The reaction SiH3* + H* → SiH2* + H2(g) (elimination from an adsorbed fragment; the group's H leaves with the other site's H) at the two atoms of one dimer (Si-SiH3 and Si-H) on otherwise H-covered 2×1 surface of 3C-SiC(001) (periodic surface cell, 1.52 nm²) was studied in r2SCAN+rVV10 (remark: not checked against measurements), where its activation barrier equals 2.90 eV. Within r2SCAN+rVV10, the reaction Ga-O + HCl → Ga-Cl + H-O of one molecule with one Ga-O bond in amorphous Ga2O3 network (attack at the Ga of one GaO4 unit, 1.84 Å bond taken as typical, leaving O shared by 3 Ga at 114° and 114° to this bond) (remark: a learned potential made the glass; other bonds change too; the molecule falls apart with no barrier; the attacked bond doesn't fully break) is found to have a zero-point correction to the reaction energy (from the free gas and the empty glass) of 0.16 eV. Within r2SCAN+rVV10, a missing Se atom near the interface between an amorphous Al2O3 overlayer and monolayer WSe2 (distance 1.6 Å from interface 1 into the WSe2 monolayer, site bonded to 3 W atoms) (remark: one site in one model; shallow levels aren't counted; includes a wider rearrangement of the stack) is found to have a stable charge with the Fermi level at the VBM of monolayer WSe2 of 0.00 e and a stable charge with the Fermi level at the CBM of monolayer WSe2 of -1 e. Lu-doped polar orthorhombic HfO2 (Pca2₁) with Lu on 6.25% of cation sites and charge-compensating vacancies on 1.56% of O sites (coherent with the (001) plane of the polar phase at 0% biaxial strain, in its own most stable orientation, one SQS supercell (Hf30Lu2O63)) was studied in r2SCAN+rVV10, where its volume per cation site equals 33.37 Å³ and its mean in-plane stress (positive if tensile) equals 0.0 GPa. a single B adatom on Mo(211) was studied in transition-state theory on RPBE with r2SCAN+rVV10's prefactor (remark: the same calculation in r2SCAN+rVV10 missed its lab check on barriers; the saddle lies beneath the surface; the prefactor is assumed, and may be tenfold off), where its rate per path of hopping in the second easiest direction (25 °C) equals 3.4e-16 s⁻¹, its rate per path of hopping in the second easiest direction (100 °C) equals 1.7e-10 s⁻¹, its rate per path of hopping in the second easiest direction (250 °C) equals 0.00057 s⁻¹ and its rate per path of hopping in the second easiest direction (400 °C) equals 2.3 s⁻¹. H_i in a-InGaSnZnO (In:Ga:Sn:Zn = 2:1:1:2) (S1 (145-atom structural model)) was studied in DFT-r2SCAN (remark: a learned potential made the glass; not checked against measurements), where its mean energy over all O sites, relative to the most stable form found (charge +1) equals 0.78 eV and its standard deviation of the energy over all O sites (charge +1) equals 0.36 eV. Within PBEsol ΔSCF on HSE06 geometries, an O atom (bonded to 4 Hf at 2.07 to 2.78 Å; 4.7 Å from the defect's centre; 4.0 Å into the amorphous HfO2 from the interface) at an O vacancy (charge +2; 0.4 Å into the amorphous HfO2 from the interface) in a stack of amorphous HfO2 on amorphous In3GaZn2O8 (remark: atoms' shifts narrowly missed their lab check; one small model of the interface; includes a wider rearrangement of the stack; atoms move off their sites) is found to have a core-level O 1s binding-energy shift (relative to the mean line inside the amorphous HfO2 without the defect) of 0.38 eV, an initial-state part of the O 1s shift (relative to the mean line inside the amorphous HfO2 without the defect) of 0.47 eV and a final-state (screening) part of the O 1s shift (relative to the mean line inside the amorphous HfO2 without the defect) of -0.09 eV. Within DFT-PBEsol, the band of the antisymmetric Ta-N stretch of NH bonded to three Ta (mixed with the skeletal bend at NH bonded to three Ta; the higher in wavenumber of 2 such; 7 modes per cell) on θ-TaN(0001), with a full layer of NH in the places of the next N (supercell cross-section 0.9 nm²) (remark: such values missed their lab check in r2SCAN+rVV10; an idealized termination) is found to have a harmonic wavenumber (intensity-weighted mean) of 501 cm-1. An In atom (bonded to 6 O; 2.51 Å from the defect) at interstitial H (charge -1; as a hydroxyl; nearest metals In at 2.5 Å, In at 2.5 Å, Ga at 2.5 Å, Ga at 2.6 Å and In at 2.6 Å) in amorphous indium gallium oxide with an atomic In:Ga ratio of 1:2 was studied in LAK on r2SCAN geometries (remark: such values missed their lab check, which had only other elements; a learned potential made the glass; metals trap two of the electrons, and in HSE06 such forms are almost never as stable as charge +1), where its quadrupole coupling C_Q of ¹¹⁵In equals 144 MHz. An O atom (bonded to 1 Ti at 1.87 Å and 2 Hf at 2.07 to 2.27 Å; 2.0 Å from the defect's centre; 2.1 Å into the monoclinic HfO2(010) from the electrode's outer plane) at a Ti vacancy (in the electrode's outer plane) in a stack of metal-insulator-metal stack of monoclinic (010) HfO2 with (001) TiN electrodes and an additional oxygen dose of 3.7 × 10¹⁴ atoms/cm² was studied in r2SCAN ΔSCF (remark: atoms' shifts narrowly missed their lab check; one small model of the interface; includes a wider rearrangement of the stack; atoms move off their sites), where its core-level O 1s binding-energy shift (relative to the same atom without the defect) equals 0.49 eV. the post-reaction complex for the gas-phase ligand metathesis TiF4 + GeH4 → TiHF3 + GeH3F (spin singlet) was studied in ωB97X-D3(BJ), where its entropy at 298 K and 1 bar relative to the separated reactants equals -108.2 J/(mol K) and its total Hirshfeld charge on the first reactant's atoms equals -0.23 e. the gas-phase protolysis WH2Cp2 + CH3CH(CH3)OH → WH(CH3CH(CH3)O)Cp2 + H2 was studied in ωB97M-V//ωB97X-D3(BJ) (remark: this method missed its lab check on activation energies), where its activation enthalpy at 298 K (from separated reactants, singlet path) equals 231.4 kJ/mol. A Zn atom (bonded to 4 O; 3.67 Å from the defect) at interstitial H (charge -1; as H on metal; nearest metals Zn at 1.6 Å, Ga at 2.2 Å, Ga at 2.6 Å, Ga at 3.0 Å and Zn at 3.1 Å) in In-Ga-Zn oxide (amorphous, 1:1:4 metal atomic ratio) was studied in HSE06 on r2SCAN geometries (remark: such values missed their lab check; a learned potential made the glass; usually not the lowest form at this charge; includes a lasting rearrangement of the glass), where its quadrupole coupling C_Q of ⁶⁷Zn equals 18.0 MHz. Br_O in m-HfO2 (charge +2, spin 1/2, on the O site with 3 Hf at a mean 2.08 Å, about C1 symmetry, nucleus: Br with 2 O at 2.34 to 2.55 Å and 4 Hf at 2.52 to 3.00 Å, part of the defect, 2.34 Å from the atom with the most spin) was studied in PBEsol on HSE06 geometries (remark: this charge is never the stable one), where its quadrupole coupling eQVzz/h of ⁷⁹Br equals 231 MHz and its net spin on the atom (in its Voronoi cell) equals 0.294 electrons. Within DD-RSH-CAM, Fe_Ga in luzonite AlGa3As4 (alloy with ordered site occupancies) (remark: this method missed its lab check on levels) is found to have a zero phonon line (electron capture at charge 0) of 1.40 eV, a relaxation energy (electron capture at charge 0) of 0.11 eV, an emission peak if radiative (electron capture at charge 0) of 1.29 eV and an emission width at 300 K (electron capture at charge 0) of 0.18 eV. S_i diffusion in MgO (path: the lowest for long-range travel within one plane, charge +2) was studied in DFT-r2SCAN (remark: not checked against measurements), where its migration barrier equals 0.34 eV. Within RPBE on r2SCAN geometries, Cu_Al in Al3Nb (No. 139) (lowest-energy inequivalent site) (remark: not checked against measurements) is found to have a solution energy (against bulk Cu and bulk Al) of 0.52 eV. An O atom (bonded to 3 In and 1 Zn; 2.81 Å from the defect) at interstitial H (charge -1; as a hydroxyl; nearest metals Zn at 2.4 Å, In at 2.5 Å, Zn at 2.8 Å, Zn at 2.8 Å and Zn at 2.9 Å) in amorphous indium zinc oxide with an atomic In:Zn ratio of 2:1 was studied in DFT-r2SCAN (remark: not checked against measurements; a learned potential made the glass; it may ionize in a larger cell; metals trap two of the electrons, and in HSE06 such forms are almost never as stable as charge +1; includes a lasting rearrangement of the glass; without the cell's charged background, about 0.2 eV higher per unit of positive charge; with the core hole its sign may differ), where its initial-state O 1s binding-energy shift (relative to its element's mean in the defect-free film) equals -0.09 eV and its initial-state O 1s binding-energy shift (relative to the same atom without the defect) equals 0.17 eV. Within r2SCAN+rVV10//rev-vdW-DF2, SiH3CH3* → SiH2CH3* + H* on TaSi2(10-12), Si-terminated, 7.9 CH3O nm⁻² precoverage (cell cross-section 1.53 nm^2) (remark: the same calculation in rev-vdW-DF2 missed its lab check on clean surfaces' barriers; the surface itself rearranges; the layer rearranges into a higher form than its reference, and a lower one may exist; an adsorbed state may be short-lived; the layer rearranges into a lower form than its reference; the layer has a lower arrangement that the search missed; counts from the reactant's rearranged layer; the top may be too high, as its layer is in a higher form than the reactant's; the search may have missed a lower arrangement of the layer; may include a further rebuilding of the surface; the barrier may be far too high, as the top wasn't joined to the reactant; no saddle, as the path falls straight to the products) is found to have an energy of the proposed path's top above the separately adsorbed products of 0.50 eV. Within G0W0@ωB97X-D3(BJ)//ωB97X-D3(BJ), gaseous BMe2(NHtBu) (name: (tert-butylamino)dimethylborane) is found to have a binding energy of occupied level 7 (counted from the highest, with levels of like energy grouped) of 13.8 eV, a binding energy of occupied level 8 (counted from the highest, with levels of like energy grouped) of 13.8 eV, a binding energy of occupied level 9 (counted from the highest, with levels of like energy grouped) of 14.3 eV, a binding energy of occupied level 10 (counted from the highest, with levels of like energy grouped) of 15.1 eV, a binding energy of occupied level 11 (counted from the highest, with levels of like energy grouped) of 15.4 eV and a binding energy of occupied level 12 (counted from the highest, with levels of like energy grouped) of 16.2 eV. diffusion of the pair of substitutional Ru and a vacancy on Ni sites in bulk CsCl-type NiAl was studied in DFT-PBEsol (remark: not checked against measurements), where its migration barrier equals 3.40 eV. P21/c monoclinic Hf0.5Zr0.5O2 with cation-site La (3.12%) and anion-site H (1.56%) (zero external stress, random alloy modelled by one Zr16Hf15LaO63H SQS) was studied in DFT-PBEsol (remark: not checked against measurements), where its energy relative to the polar Pca21 phase equals -41.8 meV per formula unit. AlI3* → AlI2* + I* on Al3Ta(110), Al-terminated, 3.6 N(CH3)2 nm⁻² precoverage (cell cross-section 1.4 nm^2) was studied in harmonic transition-state theory on RPBE//rev-vdW-DF2 (remark: the layer rearranges into a higher form than its reference, and a lower one may exist; it may split as it lands; no saddle, and the path may rise further; may be too fast, as any rise to the separated fragments isn't counted; the reactant is unbound in this method, so this means little), where its log10 of the forward rate constant in s⁻¹ (200 °C) equals 2.3, its log10 of the forward rate constant in s⁻¹ (300 °C) equals 4.0 and its log10 of the forward rate constant in s⁻¹ (400 °C) equals 5.3. Si on Y's site next to a vacancy of O in cubic Y2O3 (Ia-3) (charge +2, spin 1/2, on the Y site with 6 O at a mean 2.28 Å, about C1 symmetry) was studied in PBEsol on HSE06 geometries, where its net spin on all the O atoms equals 0.33 electrons, its net spin on all the Si atoms equals 0.01 electrons and its net spin on all the Y atoms equals 0.66 electrons.